standard-density a-SiO2 network prepared by the bond-switch technique, reaction Si-O + NH3 → Si-NH2 + H-O of one molecule with one Si-O bond, site selected for a low-lying product state, Si–O distance 1.64 Å, first shell of 4 O for the attacked Si and 2 Si for the leaving O, Si–O–Si = 143°; transition-state theory on r2SCAN+rVV10 (remark: not checked against measurements; the glass is a bond-switching model; rough, as the saddle's unstable mode wasn't resolved; no tunnelling or back reaction); decadic logarithm of the kinetic prefactor in s⁻¹ with the zero-point vibrational term at 900 °C: 10.0
a-SiCN:H (39 at.% H, Si36N22C28H54), reaction Si-CH3 + H2S → Si-SH + CH4 of one molecule with one Si-CH3 bond, for one 1.88 Å Si–C bond selected for low transition-state energy, attacked Si coordinated by 1 N and 3 C, leaving C by 3 H and 1 Si, at 106°, 112° and 116° to the breaking bond; transition-state theory on r2SCAN+rVV10 (remark: not checked against measurements; the glass is a bond-switching model; no tunnelling or back reaction); decadic logarithm of the kinetic prefactor in s⁻¹ with the zero-point vibrational term at 25 °C: 12.1; log10 of the first-order rate constant in s⁻¹ at 400 °C for a molecule adjacent to the bond: -2.8; log₁₀ k_eff (effective rate per bond in s⁻¹, equilibrium with 1 bar gas, 400 °C): -6.5; decadic logarithm of the kinetic prefactor in s⁻¹ with the zero-point vibrational term at 400 °C: 12.0; log10 of the first-order rate constant in s⁻¹ at 900 °C for a molecule adjacent to the bond: 3.5; log₁₀ k_eff (effective rate per bond in s⁻¹, equilibrium with 1 bar gas, 900 °C): -1.1
amorphous BN with sp² bonding, reaction B-N + H2 → B-H + H-N of one molecule with one B-N bond, single 1.48 Å bond picked for low TS energy, attacked B 3-fold coordinated by N, leaving N 3-fold coordinated by B with its other bonds at 102° and 143° to this one; transition-state theory on r2SCAN+rVV10 (remark: not checked against measurements; the glass is a bond-switching model; the highest of 3 saddles; the H passes by way of another atom; no tunnelling or back reaction); decadic logarithm of the kinetic prefactor in s⁻¹ with the zero-point vibrational term at 900 °C: 9.7
B/P co-doped amorphous silica (3 B and 2 P per 14 Si, Si28B6P4O75 supercell), reaction B-O + NH3 → B-NH2 + H-O of one molecule with one B-O bond, at one 1.38 Å bond of the attacked BO3 unit, selected for low transition-state energy, the leaving O bridging 1 B and 1 P at an angle of 140°; transition-state theory on r2SCAN+rVV10 (remark: not checked against measurements; the glass is a bond-switching model; other bonds change too; no tunnelling or back reaction); decadic logarithm of the kinetic prefactor in s⁻¹ with the zero-point vibrational term at 25 °C: 13.1; log10 of the first-order rate constant in s⁻¹ at 400 °C for a molecule adjacent to the bond: 5.5; log₁₀ k_eff (effective rate per bond in s⁻¹, equilibrium with 1 bar gas, 400 °C): 3.2; decadic logarithm of the kinetic prefactor in s⁻¹ with the zero-point vibrational term at 400 °C: 13.0; log10 of the first-order rate constant in s⁻¹ at 900 °C for a molecule adjacent to the bond: 8.6; log₁₀ k_eff (effective rate per bond in s⁻¹, equilibrium with 1 bar gas, 900 °C): 3.8
amorphous carbon-doped silicon oxide (SiCOH) with a methyl/Si molar ratio of two thirds (represented by Si27C18O45H54), reaction Si-CH3 + HCl → Si-Cl + CH4 of one molecule with one Si-CH3 bond, for one representative 1.84 Å Si–C bond, attacked Si coordinated by 3 O and 1 C, leaving C by 3 H and 1 Si, at 107°, 112° and 113° to the breaking bond; transition-state theory on r2SCAN+rVV10 (remark: not checked against measurements; the glass is a bond-switching model; no tunnelling or back reaction); decadic logarithm of the kinetic prefactor in s⁻¹ with the zero-point vibrational term at 25 °C: 12.3; log10 of the first-order rate constant in s⁻¹ at 400 °C for a molecule adjacent to the bond: 0.4; log₁₀ k_eff (effective rate per bond in s⁻¹, equilibrium with 1 bar gas, 400 °C): -6.9; decadic logarithm of the kinetic prefactor in s⁻¹ with the zero-point vibrational term at 400 °C: 12.4; log10 of the first-order rate constant in s⁻¹ at 900 °C for a molecule adjacent to the bond: 5.5; log₁₀ k_eff (effective rate per bond in s⁻¹, equilibrium with 1 bar gas, 900 °C): -1.4
F-doped silicon oxide (SiOF) with 7 at.% F (amorphous Si36F8O68 model), reaction Si-O + H2O → Si-OH + H-O of one molecule with one Si-O bond, at one 1.63 Å bond selected for low transition-state and product energies, attacked Si coordinated by 4 O, leaving O by 2 Si, Si–O–Si angle 123°; transition-state theory on r2SCAN+rVV10 (remark: not checked against measurements; the glass is a bond-switching model; no tunnelling or back reaction); decadic logarithm of the kinetic prefactor in s⁻¹ with the zero-point vibrational term at 900 °C: 12.2
phosphosilicate glass (PSG) with P:Si = 1:8 (Si32P4O74 model), reaction P-O + H2O → P-OH + H-O of one molecule with one P-O bond, one typical scissile bond of 1.57 Å, first coordination shell of the attacked P: 4 O, of the leaving O: 1 P and 1 Si subtending 132°; transition-state theory on r2SCAN+rVV10 (remark: not checked against measurements; the glass is a bond-switching model; the highest of 2 saddles; the H passes by way of another atom; a higher saddle may lie on the way; no tunnelling or back reaction); decadic logarithm of the kinetic prefactor in s⁻¹ with the zero-point vibrational term at 25 °C: 13.2; log10 of the first-order rate constant in s⁻¹ at 400 °C for a molecule adjacent to the bond: -3.8; log₁₀ k_eff (effective rate per bond in s⁻¹, equilibrium with 1 bar gas, 400 °C): -6.4; decadic logarithm of the kinetic prefactor in s⁻¹ with the zero-point vibrational term at 400 °C: 12.3; log10 of the first-order rate constant in s⁻¹ at 900 °C for a molecule adjacent to the bond: 2.7; log₁₀ k_eff (effective rate per bond in s⁻¹, equilibrium with 1 bar gas, 900 °C): -1.5
amorphous SiOCN (hydrogen content 11 at.%, cell composition Si40O40N18C10H14), reaction Si-C + H2O → Si-OH + H-C of one molecule with one Si-C bond, for one 1.98 Å Si–C bond selected for low transition-state energy, attacked Si coordinated by 3 O and 1 C, leaving C by 2 H and 2 Si, at 101°, 102° and 140° to the breaking bond; transition-state theory on r2SCAN+rVV10 (remark: not checked against measurements; the glass is a bond-switching model; no tunnelling or back reaction); decadic logarithm of the kinetic prefactor in s⁻¹ with the zero-point vibrational term at 900 °C: 14.1
hydrogenated amorphous silicon-carbon alloy (a-SiC:H) with 42 at.% H (model composition Si40C44H60), reaction Si-C + HF → Si-F + H-C of one molecule with one Si-C bond, a single bond of length 1.9 Å selected for low TS energy, target Si bound to 4 C, departing C bound to 4 Si at 84°, 104° and 136° from the bond; transition-state theory on r2SCAN+rVV10 (remark: not checked against measurements; the glass is a bond-switching model; no tunnelling or back reaction); decadic logarithm of the kinetic prefactor in s⁻¹ with the zero-point vibrational term at 900 °C: 12.0